Computed values

AuAgK2H6 [I4/mmm, tetragonal] / DFT (r2SCAN) / main component Vzz of the EFG tensor at Au 73.6 ×10²¹ V/m² / EFG asymmetry parameter η at the Au site 0.00 / absolute value of the nuclear quadrupole coupling constant of gold 974 MHz / highest nuclear quadrupole resonance frequency of gold 487 MHz
RbEuTiO4 [P4/nmm] / DFT (r2SCAN) / site-projected magnetic moment of Eu 5.95 μ_B
cubic RuAl(110) grown on trigonal SiO2(01-11) / r²SCAN+rVV10 (remark: this method failed a lab check: work of separation) / work of separation (WoS) 1.35 J/m^2
MnBrCl [C2/m, monoclinic] / r²SCAN + spin-orbit coupling / μ_orb of Mn (spins ∥ b) 0.009 μ_B / Mn orbital moment for magnetization along [0.64 0 1] 0.009 μ_B
NiScSi3 [Cmmm, orthorhombic] / r²SCAN + spin-orbit coupling (remark: The undoped crystal's own electrons and holes change the coefficient by 10 μV/K or more up to 10²¹ per cm³ at 300 K, up to 10²¹ at 600 K and up to 10²¹ at 900 K, and the second set's often at heavier doping and lower temperature too. Those values hang on the overlap, and on giving electrons and holes the same relaxation time) / undoped a-axis Seebeck coefficient at 300 K 4 μV K⁻¹ / undoped a-axis Seebeck coefficient at 600 K 9 μV K⁻¹ / undoped a-axis Seebeck coefficient at 900 K 13 μV K⁻¹ / undoped thermopower at 300 K with ∇T along b -5 μV K⁻¹ / undoped thermopower at 600 K with ∇T along b -4 μV K⁻¹ / undoped thermopower at 900 K with ∇T along b -1 μV K⁻¹
Lu2Ru0.5Sn1.5O7 [Fd-3m, cubic], chemically disordered alloy / hybrid DFT (HSE06) / theoretical energy band gap 2.39 eV
Ni(ClO4)2 [R-3], at 300 K / r²SCAN+rVV10 / single-grain lattice thermal conductivity κl (a axis, 100 nm grain) 3.1 W/m-K / lattice thermal conductivity along the b axis within a single 100 nm grain 3.1 W/m-K / c-axis lattice thermal conductivity of a single 100 nm grain 1.2 W/m-K
CuPtPd4 [P2/m, monoclinic] / DFT (r2SCAN) / main component Vzz of the EFG tensor at Pt -3.71 ×10²¹ V/m² / EFG asymmetry parameter η at the Pt site 0.84